Calculated properties

HSE06-D3(BJ)//r²SCAN+rVV10 run on low-cristobalite SiO2(101) carrying 4.9 single silanol (≡Si–OH) sites per nm², etch step (*O)3Si(CF3) + HF(g) + H2O(g) → (*O)2SiF(CF3) + *OH + H2O(g) (HF breaking the Si-O back bond, with H2O as the proton's relay), 1.63 nm² surface cell finished: theoretical thin-slab bandgap (before the etch step, surface states included) = 7.87 eV, energy of the highest occupied state of the initial slab, referenced to vacuum = -9.34 eV, slab LUMO energy vs. vacuum before the reaction step = -1.47 eV, theoretical thin-slab band gap including surface states after the reaction step and removal of any gaseous product = 7.45 eV, E_HOMO − E_vac of the slab (after the step, any gaseous product desorbed) = -8.73 eV, bottom of the slab's unoccupied states relative to vacuum at the end of the step, with any evolved gas removed = -1.28 eV
HSE06-D3(BJ)//r²SCAN+rVV10 run on F/Si(100)-(2×1) with F-Si-Si-F dimers, etch step F2(g) → F (on a further Si) + F (on the site's neighbour Si and a further Si), with the surface's Si-Si parted (the first reaction of F2 near the C-Si back bond of (*Si)2CF2; once the site has reacted with 1 F2; C in place of the reacting Si atom), 1.18 nm² surface cell (remark: its k-points omit Γ, so the gap may be too wide) finished: theoretical thin-slab bandgap (before the etch step, surface states included) = 1.92 eV, energy of the highest occupied state of the initial slab, referenced to vacuum = -7.17 eV, slab LUMO energy vs. vacuum before the reaction step = -5.25 eV, theoretical thin-slab energy gap with the products still on the surface, taking surface states into account = 1.73 eV
HSE06-D3(BJ)//r²SCAN+rVV10 run on amorphous Si3N4 substrate covered with NH2 at 4.3 per nm² and NH at 4.3 per nm², etch step (*N)3SiF + HF(g) → (*N)2SiF2 + *NH (HF breaking the Si-N back bond), Si site with initial bond lengths Si-F 1.60 Å and Si-N 1.73, 1.76, 1.78 Å, breaking the 1.78 Å bond, 1.16 nm² cell (remark: its edge-sharing tetrahedra may be unusually reactive; one patch of a glass that a learned potential made; one site of one small amorphous model; the surface is metastable, as it has a lower form) finished: theoretical thin-slab energy gap with the products still on the surface, taking surface states into account = 4.60 eV